Calculated properties

rev-vdW-DF2 predicts that the reaction Ru(cymene)(tmm)* → Ru(cyclo[C(C(CH3)2)CHCHC(CH3)CHCH])(tmm)* + H* on Ru(0001) (cymene: p-cymene, tmm: trimethylenemethane) has a d(C–H) at the transition state for the bond being cleaved of 1.44 Å, a magnitude of the TS imaginary frequency with the slab atoms held fixed of 770 cm⁻¹, a total net Bader charge of the adsorbed species in the TS geometry of -0.19 e and a zero-point vibrational energy correction to the forward reaction barrier of -0.12 eV.